- LuNaSe₂ (R3̄m): GGA-PBEsol polycrystalline shear modulus in the Voigt-Reuss-Hill approximation 28.47 GPa, Hill Young's modulus EH 70.04 GPa, elastic stiffness c11 96.68 GPa, elastic stiffness c12 24.16 GPa, elastic stiffness c13 23.03 GPa
- IrPt2Al4 (C2/m): SevenNet-0 (machine-learned potential) volume per atom 16 Å3/atom
- ordered RbLiSe₀.₅Te₀.₅ (P4mm): HSE calculated VBM–CBM gap 3.1 eV
- TaMnSe5 (P21/m), spins alternating (010) planes: PBEsol+SOC calculated VBM–CBM gap 0.0 eV